formula  symmetry  functional  result
Ba3HfV2O9  C2  r²SCAN+U shifted to the HSE06 gap  static index of refraction (electronic only) 2.22; high-frequency dielectric constant ε∞ 4.94; real part of the complex refractive index at 589 nm 2.33; long-wavelength birefringence 0.035; birefringence Δn at 589 nm 0.096; photon energy hν at the 1 per micron onset of direct absorption 2.96 eV
Ag2SeO3 (silver(I) selenite)  P2_1/c  r²SCAN shifted to the HSE06 gap  static index of refraction (electronic only) 2.09; high-frequency dielectric constant ε∞ 4.38; real part of the complex refractive index at 589 nm 2.16; long-wavelength birefringence 0.082; birefringence Δn at 589 nm 0.086; Abbe number Vd 23